Calculated properties

cubic BPt6Ti2 (space group Fm-3m)
functional: r²SCAN
remark: doubtful: two programs disagree under PBEsol
electronic density of states near the Fermi level (within about 0.2 eV): 1.058 states/eV per atom
spin polarization near the Fermi level: 82.69 %
maximum spin magnetic moment on a single atom: 0.984 μB

WIrNi4 (space group F-43m), -1% biaxial strain in the (001) plane
functional: GGA-PBEsol
electronic density of states near the Fermi level (within about 0.2 eV): 1.038 states/eV per atom
strain energy per atom: 3.919 meV/atom
direction-averaged in-plane stress σ_ip (positive for tension): -5.397 GPa

orthorhombic CSi3Sn4 (space group Amm2), +1% (001) biaxial strain
functional: GGA-PBEsol
electronic density of states near the Fermi level (within about 0.2 eV): 0.120 states/eV per atom
strain energy per atom: 1.480 meV/atom
direction-averaged in-plane stress σ_ip (positive for tension): 0.981 GPa

cubic CdPd2Zn (space group Fm-3m)
functional: optB88-vdW
electronic density of states near the Fermi level (within about 0.2 eV): 0.412 states/eV per atom
Fermi-surface average of v_F: 7.940 10⁵ m/s
elastic stiffness c11: 117.5 GPa
elastic stiffness c12: 131.6 GPa
elastic stiffness c44: 44.91 GPa

tetragonal CoGa5Lu (space group P4/mmm), uniaxial [110] strain of -0.8%
functional: GGA-PBEsol
electronic density of states near the Fermi level (within about 0.2 eV): 0.270 states/eV per atom
strain energy per atom: 0.482 meV/atom
applied uniaxial stress (σ > 0 for tension): -1.099 GPa

tetragonal Co7Cr (space group P4/mmm)
functional: r²SCAN
electronic density of states near the Fermi level (within about 0.2 eV): 0.870 states/eV per atom
spin polarization near the Fermi level: 4.27 %
maximum spin magnetic moment on a single atom: 2.564 μB

tetragonal Ni7W (space group I4/mmm)
functional: GGA-PBEsol
electronic density of states near the Fermi level (within about 0.2 eV): 1.006 states/eV per atom

cubic OPb3Sn (space group Pm-3m)
functional: SCAN+rVV10
electronic density of states near the Fermi level (within about 0.2 eV): 0.208 states/eV per atom

orthorhombic FeNiPd (space group Imm2)
functional: r²SCAN
electronic density of states near the Fermi level (within about 0.2 eV): 0.579 states/eV per atom
Fermi-surface average of v_F: 4.468 10⁵ m/s
spin polarization near the Fermi level: -56.12 %
maximum spin magnetic moment on a single atom: 3.165 μB

monoclinic Ge3Nb2Zr2 (space group C2/m), +2.25% (001) biaxial strain
functional: BEEF-vdW
electronic density of states near the Fermi level (within about 0.2 eV): 0.463 states/eV per atom

tetragonal SiTa2 (space group I4/mcm), +1.6% [100] uniaxial strain, lateral dimensions fixed
functional: HISS
electronic density of states near the Fermi level (within about 0.2 eV): 0.345 states/eV per atom
strain energy per atom: 4.539 meV/atom
applied uniaxial stress (σ > 0 for tension): 5.820 GPa

cubic Cd3MgO (space group Pm-3m)
functional: GGA-PBEsol
electronic density of states near the Fermi level (within about 0.2 eV): 0.389 states/eV per atom
isotropic shear modulus μ (Hill approximation): 7.31 GPa
Young's modulus (Voigt–Reuss–Hill average): 21.14 GPa
elastic stiffness c11: 71.01 GPa
elastic stiffness c12: 63.17 GPa
elastic stiffness c44: 11.07 GPa

URuGa5 (space group P4/mmm)
functional: r²SCAN
remark: not the ground state
electronic density of states near the Fermi level (within about 0.2 eV): 0.583 states/eV per atom
spin polarization near the Fermi level: 31.09 %
maximum spin magnetic moment on a single atom: 2.182 μB

monoclinic CoCr2Se4 (space group C2/m)
functional: OFR2
electronic density of states near the Fermi level (within about 0.2 eV): 0.315 states/eV per atom
spin polarization near the Fermi level: 89.65 %
maximum spin magnetic moment on a single atom: 3.014 μB

monoclinic C2Sc3Y3 (space group C2/m), C2/m configuration, 61% heteroatomic pairs
functional: DFT-LDA
electronic density of states near the Fermi level (within about 0.2 eV): 1.292 states/eV per atom

monoclinic C2TaZr2 (space group C2/c)
functional: HSE
electronic density of states near the Fermi level (within about 0.2 eV): 0.277 states/eV per atom
isotropic shear modulus μ (Hill approximation): 140.6 GPa
Young's modulus (Voigt–Reuss–Hill average): 340.9 GPa
Voigt-Reuss-Hill Poisson ratio ν_VRH: 0.212
longitudinal sound velocity v_l (polycrystalline): 6.616 km/s
polycrystalline shear wave velocity: 3.999 km/s

cubic CuHf3 (space group Pm-3m)
functional: LAK
remark: doubtful
electronic density of states near the Fermi level (within about 0.2 eV): 1.369 states/eV per atom
Fermi-surface average of v_F: 2.161 10⁵ m/s

hexagonal AlRhZr (space group P-62m)
functional: HSE
electronic density of states near the Fermi level (within about 0.2 eV): 0.454 states/eV per atom

orthorhombic Cu3O5Sr2 (space group Cmmm)
functional: GGA-PBEsol
electronic density of states near the Fermi level (within about 0.2 eV): 0.316 states/eV per atom

tetragonal Ag2AuIn (space group P4/mmm), fixed Ni2AuIn cell
functional: SCAN+rVV10
electronic density of states near the Fermi level (within about 0.2 eV): 0.232 states/eV per atom
Fermi-surface average of v_F: 13.61 10⁵ m/s

V2CrTi (space group P4/mmm)
functional: GGA-PBEsol
electronic density of states near the Fermi level (within about 0.2 eV): 1.641 states/eV per atom
Fermi-surface average of v_F: 3.493 10⁵ m/s
isotropic shear modulus μ (Hill approximation): 37.01 GPa
Young's modulus (Voigt–Reuss–Hill average): 104.1 GPa
elastic stiffness c11: 245.9 GPa
elastic stiffness c12: 174.5 GPa

monoclinic MnTe4Ti (space group C2/m)
functional: HSE
electronic density of states near the Fermi level (within about 0.2 eV): 0.300 states/eV per atom
spin polarization near the Fermi level: 54.60 %
maximum spin magnetic moment on a single atom: 4.005 μB

tetragonal Ga6MoNb (space group P4/mmm)
functional: OFR2
electronic density of states near the Fermi level (within about 0.2 eV): 0.273 states/eV per atom
spin polarization near the Fermi level: 59.07 %
maximum spin magnetic moment on a single atom: 0.706 μB

trigonal Ag2BiIn5Ni2 (space group P3m1), +3% (0001) biaxial strain
functional: HSE
electronic density of states near the Fermi level (within about 0.2 eV): 0.328 states/eV per atom
strain energy per atom: 12.04 meV/atom
direction-averaged in-plane stress σ_ip (positive for tension): 2.952 GPa

tetragonal NbPd2Pt5 (space group I4/mmm)
functional: HSE
electronic density of states near the Fermi level (within about 0.2 eV): 0.552 states/eV per atom

orthorhombic IrLaSn2 (space group Cmcm), fixed LaIrGa2 cell
functional: optB88-vdW
electronic density of states near the Fermi level (within about 0.2 eV): 0.409 states/eV per atom

Sc2ZrPd (space group P4/mmm)
functional: optB86b-vdW
electronic density of states near the Fermi level (within about 0.2 eV): 1.155 states/eV per atom
Fermi-surface average of v_F: 2.927 10⁵ m/s

tetragonal AlInSc4Si4 (space group P4/m), +4.5% shear, axes [110] and [001]
functional: r²SCAN
electronic density of states near the Fermi level (within about 0.2 eV): 0.338 states/eV per atom
strain energy per atom: 10.29 meV/atom
τ: 4.067 GPa

tetragonal IrPt (space group I41/amd)
functional: r²SCAN
electronic density of states near the Fermi level (within about 0.2 eV): 1.114 states/eV per atom
Fermi-surface average of v_F: 4.549 10⁵ m/s
isotropic shear modulus μ (Hill approximation): 144.3 GPa
Young's modulus (Voigt–Reuss–Hill average): 377.2 GPa
elastic stiffness c11: 481.6 GPa
elastic stiffness c12: 250.9 GPa

orthorhombic MoNi2Ru3 (space group Amm2), uniaxial [100] strain of +2%
functional: OFR2
electronic density of states near the Fermi level (within about 0.2 eV): 1.071 states/eV per atom

famatinite (Cu3S4Sb), uniaxial [001] strain of +1%
functional: PBEsol+D3
electronic density of states near the Fermi level (within about 0.2 eV): 0.209 states/eV per atom

Hf6AlGaN2 (space group Amm2), +1.6% uniaxial strain along [001], other dimensions held
functional: BEEF-vdW
electronic density of states near the Fermi level (within about 0.2 eV): 0.495 states/eV per atom
strain energy per atom: 2.873 meV/atom
applied uniaxial stress (σ > 0 for tension): 3.454 GPa